Am2CaBa3O9 in No. 164 by r2SCAN => 5p orbital population per Ba atom (occupied states) 5.9, barycentre of the filled part of the Ba 5p band referenced to the valence band edge Ev -11.84 eV, 6d orbital population per Am atom (occupied states) 1.6, barycentre of the filled part of the Am 6d band referenced to the valence band edge Ev -3.43 eV, 5f orbital population per Am atom (occupied states) 5.8, barycentre of the filled part of the Am 5f band referenced to the valence band edge Ev -1.32 eV
Cr3N2 in No. 139 by r2SCAN => unscreened intraband plasma energy 2.19 eV, lowest unscreened intraband plasma energy over electric-field directions 1.44 eV, lowest bulk plasmon energy 11.65 eV, solar absorptance at zero transmittance 51 %, luminous transmittance T_lum for a 10 nm thin film 25 %, width of the energy range where the principal components of Re ε differ in sign 0.00 eV
Cd3CeP3 in No. 194 by r2SCAN => effective mass of electrons 8.20 m_0
LuK3As2 in No. 72 by HSE06 => computed minimum direct band gap 1.51 eV, computed SOC-corrected band gap 1.50 eV